formula; space group; system; theory; remark; result
Zr3Ni2Cu; Cmmm; -; DFT (r2SCAN); -; density of states within about 0.2 eV of the Fermi level 1.038 states/eV per atom
hexagonal LaCuGa; P6₃/mmc; -; DFT (PBEsol); -; density of states within about 0.2 eV of the Fermi level 1.180 states/eV per atom
tetragonal TiNi₅Cu₂; I4/mmm; -0.8% equibiaxial strain in (001); GAM; doubtful: the average over energy may be far from the value at the Fermi level itself, and can even change the other way; density of states within about 0.2 eV of the Fermi level 0.690 states/eV per atom
1T-PdSe2; P-3m1; +3.6% shear strain between [0001] and [1-100]; WC; -; "density of states within about 0.2 eV of the Fermi level 0.412 states/eV per atom; mean Fermi velocity 5.137 10⁵ m/s"
trigonal Zr₃S₂Se₂Te₂; P3m1; lattice fixed to that of Mo₃S₂Se₂Te₂; rev-vdW-DF2; -; density of states within about 0.2 eV of the Fermi level 0.663 states/eV per atom
rhombohedral Y₅N; R3̄m; uniaxial [11̄00] strain of -2.25%; DFT (LDA); -; density of states within about 0.2 eV of the Fermi level 1.071 states/eV per atom
Tm3PbB; Pm-3m; -; DFT (r2SCAN); -; "density of states within about 0.2 eV of the Fermi level 2.113 states/eV per atom; spin polarisation near the Fermi level -84.30 %; largest spin moment on one atom 1.705 μB"
As2O2Se; I4/mmm; -; DFT (r2SCAN); -; density of states within about 0.2 eV of the Fermi level 0.041 states/eV per atom
Pt3Cu4; R3m; on the lattice of Ni3Cu4; DFT (r2SCAN); -; density of states within about 0.2 eV of the Fermi level 0.335 states/eV per atom
orthorhombic PbSiGe₂; Amm2; uniaxial [100] strain of -1.6%; OFR2; -; density of states within about 0.2 eV of the Fermi level 0.084 states/eV per atom
tetragonal FeRu₃; I4/mmm; -; DFT (PBEsol); not the ground state; "density of states within about 0.2 eV of the Fermi level 1.232 states/eV per atom; mean Fermi velocity 4.355 10⁵ m/s; spin polarisation near the Fermi level -5.58 %; shear modulus (Hill average) 173.2 GPa; Young's modulus (Hill average) 429.4 GPa; elastic constant C11 454.4 GPa"
U2BiN2; I4/mmm; -; hybrid DFT (HSE06); -; "density of states within about 0.2 eV of the Fermi level 0.476 states/eV per atom; spin polarisation near the Fermi level 53.89 %; largest spin moment on one atom 1.404 μB"
Sc4PtNi2Al; R-3m; -0.5% biaxial strain in the (0001) plane; DFT (r2SCAN); -; "density of states within about 0.2 eV of the Fermi level 0.611 states/eV per atom; energy relative to the unstrained cell 0.513 meV/atom; mean in-plane stress, positive in tension -0.979 GPa"
monoclinic NbZrSe₂Te₂; C2/m; -; optB88-vdW; -; density of states within about 0.2 eV of the Fermi level 0.523 states/eV per atom
tetragonal Pd₈Te; I4/mmm; uniaxial [110] strain of +1.5%; DFT (r2SCAN); -; "density of states within about 0.2 eV of the Fermi level 0.997 states/eV per atom; energy relative to the unstrained cell 0.179 meV/atom; uniaxial stress, positive in tension 0.351 GPa"
hexagonal Zr₄PbC₂Se; P6̄m2; lattice fixed to that of Zr₄SnC₂Se; r²SCAN+rVV10; -; density of states within about 0.2 eV of the Fermi level 0.334 states/eV per atom